## MgN3Y4 (No. 194)
DFT-r2SCAN results
shear modulus: 54 GPa
tensile modulus: 137 GPa

## Tc2TlZr3 (No. 123)
DFT-r2SCAN results
shear modulus: 54 GPa
tensile modulus: 144 GPa

## Ni2FeSbO6 (R3)
r2SCAN+U results
shear modulus: 85 GPa
tensile modulus: 222 GPa

## Ca3IrZn2 (No. 62)
DFT-PBEsol results
shear modulus: 20 GPa
tensile modulus: 51 GPa

## Ga24MoB7N32 (P1)
DFT-r2SCAN results
shear modulus: 112 GPa
tensile modulus: 283 GPa

## PdTi3Zn2 (No. 99)
DFT-PBEsol results
shear modulus: 55 GPa
tensile modulus: 146 GPa

## CTa2Zn (No. 194)
DFT-r2SCAN results
shear modulus: 110 GPa
tensile modulus: 277 GPa

## Cs2In7Sb (No. 115)
r2SCAN+rVV10 results
shear modulus: 13 GPa
tensile modulus: 34 GPa

## Er4GeSe3 (No. 139)
r2SCAN+rVV10 results
shear modulus: 56 GPa
tensile modulus: 138 GPa

## GePtS (No. 29)
r2SCAN+rVV10 results
shear modulus: 88 GPa
tensile modulus: 222 GPa

## AlBa2Ge2 (No. 71)
DFT-r2SCAN results
shear modulus: 20 GPa
tensile modulus: 50 GPa

## perovskite LuNiO3 (No. 62)
r2SCAN+rVV10 results
shear modulus: 95 GPa
tensile modulus: 249 GPa

## Cu2O7Sr4 (No. 12)
DFT-r2SCAN results
shear modulus: 35 GPa
tensile modulus: 91 GPa

## SnSeS (P21/c)
r2SCAN+rVV10 results
shear modulus: 8 GPa
tensile modulus: 20 GPa

## GeSi7Ti8 (No. 2)
DFT-r2SCAN results
shear modulus: 102 GPa
tensile modulus: 250 GPa

## Bi5S8 (No. 216)
r2SCAN+rVV10 results
shear modulus: 7 GPa
tensile modulus: 19 GPa

## NbO8Rb3 (No. 121)
DFT-r2SCAN results
shear modulus: 16 GPa
tensile modulus: 41 GPa

## Ag2O3 (No. 43)
DFT-r2SCAN results
shear modulus: 39 GPa
tensile modulus: 102 GPa

## Ba(OH)2·3H2O (No. 62)
DFT-r2SCAN results
shear modulus: 16 GPa
tensile modulus: 42 GPa

## Ca2K3O6Ru (No. 12)
DFT-r2SCAN results
shear modulus: 49 GPa
tensile modulus: 124 GPa

## ScNiIn (P-62m)
DFT-r2SCAN results
shear modulus: 40 GPa
tensile modulus: 107 GPa

## Ag2PdY (No. 59)
DFT-r2SCAN results
shear modulus: 36 GPa
tensile modulus: 96 GPa

## Zn2NI (Pnma)
r2SCAN+rVV10 results
shear modulus: 25 GPa
tensile modulus: 68 GPa

## C18Hf36Si17Zn (No. 187)
DFT-r2SCAN results
shear modulus: 114 GPa
tensile modulus: 280 GPa